Simulation summary

Task: estimate the DFT-r2SCAN result for a random solid solution of DyCoxRu1−xSi (x = 0.25) in No. 62.
Answer: mixing energy 2.3 meV/atom, interaction parameter 0.037 eV per shared site, net spin moment without 4f moments 0.00 μB/atom, density 8.95 g/cm³ and volume above Vegard's law -0.1 %

Task: estimate the r²SCAN+rVV10 result for a random alloy of Ge0.893Sn0.107S in Pnma.
Answer: mixing energy 2.6 meV/atom, interaction parameter 0.054 eV per shared site, density 4.23 g/cm³ and volume above Vegard's law 0.4 %

Task: estimate the DFT-r2SCAN result for a random solid solution of CdxMg1−xSiAs2 (x = 0.25) in No. 122.
Answer: mixing energy -0.6 meV/atom, interaction parameter -0.012 eV per shared site, density 3.96 g/cm³ and volume above Vegard's law 0.0 %

Task: estimate the r²SCAN+U result for a random solid solution of LuVxMn1−xO3 (x = 0.25) in No. 62.
Answer: mixing energy 3.3 meV/atom, interaction parameter 0.088 eV per shared site, net spin moment 0.70 μB/atom, density 8.37 g/cm³ and volume above Vegard's law -0.1 %

Task: estimate the DFT-r2SCAN result for a random solid solution of (InxGa1−x)2O3 (x = 0.625) in No. 167.
Answer: mixing energy 41.3 meV/atom, interaction parameter 0.440 eV per shared site, density 7.00 g/cm³ and volume above Vegard's law 0.4 %

Q: What does DFT-r2SCAN give for a random alloy of CuBS1.25Se0.75 in I-42d?
A: The mixing energy is 12.3 meV/atom, the interaction parameter is 0.105 eV per shared site, the density is 4.78 g/cm³ and the volume above Vegard's law is 0.0 %.

Task: estimate the DFT-r2SCAN result for a random alloy of SrZr0.75Ru0.25O3 in Pnma.
Answer: mixing energy 2.7 meV/atom, interaction parameter 0.073 eV per shared site, net spin moment 0.10 μB/atom, density 5.67 g/cm³ and volume above Vegard's law 0.0 %

Q: What does DFT-r2SCAN give for a random solid solution of CaCuAuSi2 in No. 139?
A: The mixing energy is 0.0 meV/atom, the interaction parameter is 0.000 eV per shared site, the density is 6.79 g/cm³ and the volume above Vegard's law is 0.2 %.

Task: estimate the DFT-r2SCAN result for a random alloy of Ga0.25In0.75TaO4 in P2/c.
Answer: mixing energy 10.4 meV/atom, interaction parameter 0.332 eV per shared site, density 8.23 g/cm³ and volume above Vegard's law 0.1 %

Q: What does DFT-r2SCAN give for a random solid solution of Mo3.75V1.25Si3 in No. 140?
A: The mixing energy is -15.4 meV/atom, the interaction parameter is -0.132 eV per shared site, the density is 7.59 g/cm³ and the volume above Vegard's law is 0.2 %.

Q: What does DFT-r2SCAN give for a random solid solution of YGdO3 in No. 206?
A: The mixing energy is 1.9 meV/atom, the interaction parameter is 0.019 eV per shared site, the net spin moment is 0.00 μB/atom, the density is 6.37 g/cm³ and the volume above Vegard's law is 0.0 %.

Q: What does r²SCAN+rVV10 give for a random solid solution of Cu2Ge0.467Sn0.533Te3 in No. 44?
A: The mixing energy is 2.0 meV/atom, the interaction parameter is 0.049 eV per shared site, the density is 6.14 g/cm³ and the volume above Vegard's law is 0.0 %.